Computed values

According to MACE-MPA-0 (machine-learned potential), TiNiCoAl (No. 99) has a second-order elastic constant C$_{44}$ of 91.14 GPa and a Poisson's ratio (Hill) of 0.330.
According to PET-OMat-S (machine-learned potential), ordered Sc$_{0.6}$In$_{0.4}$N (No. 139) has a second-order elastic constant C$_{44}$ of 127.6 GPa, a Poisson's ratio (Hill) of 0.236, a polycrystalline P-wave velocity of 7.501 km/s, a shear sound speed (polycrystalline) of 4.411 km/s and an elastic-constant Debye temperature T$_D$ of 633.1 K.